Computed values

P$\bar{3}$m1 MgBe$_{2}$N$_{2}$(0001)/Cmcm Ta$_{3}$N$_{5}$(001) interface | r2SCAN+rVV10 with HSE06 band edges | VBO (MgBe$_{2}$N$_{2}$ relative to Ta$_{3}$N$_{5}$): -0.235 eV | CBO (MgBe$_{2}$N$_{2}$ relative to Ta$_{3}$N$_{5}$): 2.96 eV
Pm$\bar{3}$m KMgF$_{3}$(100) covered by P4$_{2}$/mnm IrO$_{2}$(110) | r2SCAN+rVV10 (remark: this method failed a lab check: work of separation) | work per unit area to separate the interface into two free surfaces: 1.31 J m-2
Zn0.5Cd0.5Se/Zn0.5625Cd0.3125Mg0.125S0.625Se0.375 on InP(001) | HSE06 + spin-orbit coupling | CBO (Zn$_{0.5625}$Cd$_{0.3125}$Mg$_{0.125}$S$_{0.625}$Se$_{0.375}$ relative to Zn$_{0.5}$Cd$_{0.5}$Se): 0.292 eV | VBO (Zn$_{0.5}$Cd$_{0.5}$Se relative to Zn$_{0.5625}$Cd$_{0.3125}$Mg$_{0.125}$S$_{0.625}$Se$_{0.375}$): 0.243 eV | calculated band gap E$_{g}$ of Zn$_{0.5}$Cd$_{0.5}$Se: 1.75 eV | calculated band gap E$_{g}$ of Zn$_{0.5625}$Cd$_{0.3125}$Mg$_{0.125}$S$_{0.625}$Se$_{0.375}$: 2.29 eV
pyrochlore Hf$_{2}$La$_{2}$O$_{7}$ | HSE06 hybrid DFT | calculated lowest direct bandgap: 5.98 eV
Si/Si0.65625Ge0.34375 on Si0.65625Ge0.34375(001) | HSE06 + spin-orbit coupling | CBO (Si$_{0.65625}$Ge$_{0.34375}$ relative to Si): 0.292 eV | VBO (Si relative to Si$_{0.65625}$Ge$_{0.34375}$): -0.186 eV | calculated band gap E$_{g}$ of Si: 0.896 eV | calculated band gap E$_{g}$ of Si$_{0.65625}$Ge$_{0.34375}$: 1.00 eV
Pm-3m LaAlO3(110) on Pm-3m SrTiO3(110) | r2SCAN+rVV10 | work per unit area to separate the interface into two free surfaces: 3.41 J m-2 | shortest interfacial contact distance: 1.91 angstrom | dipole potential step across the interface: -0.0463 eV
Ibam Ba$_{2}$ZnAs$_{2}$(010) covered by P2/c ZnWO$_{4}$(010), lattice match 2 | r2SCAN+rVV10 | work per unit area to separate the interface into two free surfaces: 1.12 J m-2 | shortest interfacial contact distance: 2.60 angstrom | dipole potential step across the interface: 1.80 eV
Fm$\bar{3}$m ZrN(100) contact on Fm$\bar{3}$m NaF(100), lattice match 2 | r2SCAN+rVV10 with HSE06 band edges (remark: this method failed a lab check: a barrier's change between two metals on one substrate) | Φ$_{Bn}$: 1.35 eV | Φ$_{Bp}$: 7.48 eV
Cmcm FeAl$_{6}$(111) covered by Im$\bar{3}$m Li(110) | r2SCAN+rVV10 | work per unit area to separate the interface into two free surfaces: 1.67 J m-2 | shortest interfacial contact distance: 2.60 angstrom | contact potential difference Φ(Li) − Φ(FeAl$_{6}$): -1.08 eV
Imm2 Cu$_{2}$GeTe$_{3}$(010) contact on R$\bar{3}$c Al$_{2}$O$_{3}$(0001) | r2SCAN+rVV10 with HSE06 band edges (remark: this method failed a lab check: a barrier's change between two metals on one substrate) | Φ$_{Bn}$: 4.90 eV | Φ$_{Bp}$: 3.30 eV [experimental value: Cu2Te3Ge on Al2O3 (amorphous): Schottky barrier for electrons = 3.6 eV (film, internal photoemission)]
Ga$_{0.5625}$Al$_{0.4375}$As/MgSe$_{0.4375}$S$_{0.5625}$ interface, coherently strained to (110)-oriented Al$_{0.6875}$Ga$_{0.3125}$As | HSE06 + spin-orbit coupling (remark: this method failed a lab check: barrier for electrons) | CBO (MgSe0.4375S0.5625 relative to Ga0.5625Al0.4375As): -0.0909 eV
R3m NiS(02-21) on F-43m InP(110) | r2SCAN+rVV10 | shortest interfacial contact distance: 2.19 angstrom | dipole potential step across the interface: 0.546 eV